DFT results

compound; case; method; remark; result
pristine W(110); "surface W atom (bonded to 10 W, and to C of the adsorbate; level with the adsorbate-free surface's top heavy atom; one of 2 alike) beside intact adsorbed PhSH, 0.88 nm⁻² coverage"; PBEsol ΔSCF on r2SCAN+rVV10 geometries; "its lab check passed, but had no case like this; at best metastable, as a reacted form is lower"; "W 4f7/2 core-level binding energy relative to EF (calibrated against one experimental peak) 31.21 eV; EB(W 4f7/2) − EB(substrate W 4f7/2) -0.18 eV"
monoclinic HfO2(010) between W(110) electrodes; "W atom (bonded to 14 W at 2.69 to 3.19 Å; 4.4 Å into the electrode from the electrode's outer plane) in a stack"; PBEsol ΔSCF on r2SCAN geometries; "atoms' shifts narrowly missed their lab check; one small model of the interface"; "W 4f7/2 core-level binding energy referenced to EF and calibrated against one experimental peak 31.09 eV; W 4f core-level shift relative to the mean binding energy inside the electrode 0.00 eV; initial-state shift ΔEB of the W 4f level relative to its mean in the interior of the electrode 0.00 eV; final-state (screening) contribution to the W 4f binding-energy shift, referenced to the electrode-interior average 0.00 eV"
orthorhombic Hf0.5Zr0.5O2 between W(001) electrodes with 6.0 more O per nm²; "W atom (bonded to 1 O at 2.09 Å and 10 W at 2.73 to 3.23 Å; bonded to the added O; 3.1 Å into the electrode from the electrode's outer plane that the polarization points towards) at interstitial O (3.0 Å into the electrode from the electrode's outer plane that the polarization points towards) in a stack"; r2SCAN ΔSCF; "atoms' shifts narrowly missed their lab check; one small model of the interface; the stack has a lower, rebuilt form"; "W 4f7/2 core-level binding energy referenced to EF and calibrated against one experimental peak 31.31 eV; W 4f binding energy shift with respect to the average peak position within the electrode without the defect 0.32 eV"
amorphous Al2O3 between W(110) electrodes with 6.2 more O per nm²; "W atom (bonded to 13 W at 2.71 to 3.23 Å and 1 Al at 2.73 Å; bonded to the added Al; 2.2 Å into the electrode from the electrode's outer plane) at Al on W's site (in the electrode's outer plane) in a stack"; PBEsol ΔSCF on r2SCAN geometries; "atoms' shifts narrowly missed their lab check; one small model of the interface; the stack has a lower, rebuilt form; includes a wider rearrangement of the stack"; "W 4f7/2 core-level binding energy referenced to EF and calibrated against one experimental peak 31.03 eV; W 4f binding energy shift with respect to the average peak position within the electrode without the defect -0.13 eV; initial-state contribution to the W 4f core-level shift relative to the mean line position inside the electrode without the defect -0.12 eV; final-state contribution to the W 4f core-level shift relative to the mean line inside the electrode without the defect -0.01 eV"
pristine Ru(0001); "W atom (in Cl3W; bonded to 3 Cl, and to 4 Ru of the surface) of the adsorbed product of the step WCl4* → WCl3* + Cl* (earlier: WCl5 dissociates at its bond to Cl), 0.99 nm⁻² coverage"; PBEsol ΔSCF on r2SCAN+rVV10 geometries; "its lab check passed, but had no case like this; its calibration, in a metal, may not carry over; the product may have lower forms; less sure for a transition metal in a compound"; W 4f7/2 core-level binding energy relative to EF (calibrated against one experimental peak) 31.94 eV
α-cristobalite SiO2(101) with 4.9 Si-CH3 per nm²; "W atom (in F5W; bonded to 5 F, and to C of the surface) of reacted WF6 (split into CH3F5W (with CH3 from the slab, with no bond to the surface) and F (on Si)), coverage 0.61 per nm²"; HSE06 ΔSCF on r2SCAN+rVV10 geometries; "its lab check passed, but had no case like this; its calibration, in a metal, may not carry over; other products may be lower; less sure, as electrons probably drifted into a level that the hole pulls down; functionals disagree widely; less sure for a transition metal in a compound"; W 4f7/2 core-level binding energy (CLBE, from the surface's pre-adsorption vacuum level, aligned to one measured peak) 43.69 eV
Mo(110)-(2×1) with 0.5 ML of O in threefold hollow sites; "W atom (in C5O5W; bonded to 5 C, and to O of the surface) of reacted W(CO)6 (split into C5O5W (on Mo and O) and CO (on Mo)), 0.89 nm⁻² coverage"; RPBE ΔSCF on r2SCAN+rVV10 geometries; "its lab check passed, but had no case like this; its calibration, in a metal, may not carry over; other products may be lower; less sure for a transition metal in a compound"; W 4f7/2 core-level binding energy relative to EF (calibrated against one experimental peak) 31.50 eV